DFT results

LAK on r2SCAN geometries run on glassy InGaZnO4, O atom (neighbours Ga at 1.83 Å (which has 4 O), Ga at 1.85 Å (3 O), Zn at 2.09 Å (5 O); 3.67 Å from the defect) at an O vacancy (charge +1; the missing O was bonded to 1 In and 3 Ga; nearest metals Ga at 2.0 Å, Ga at 2.3 Å, Ga at 2.4 Å, In at 2.5 Å and Ga at 3.7 Å) (remark: a learned potential made the glass; it may ionize in a larger cell; this form is never the stable one in HSE06) finished: spin-up minus spin-down s-electron count in the atomic PAW sphere = 0.006 electrons, p-electron spin moment of the atom within its PAW sphere = 0.047 electrons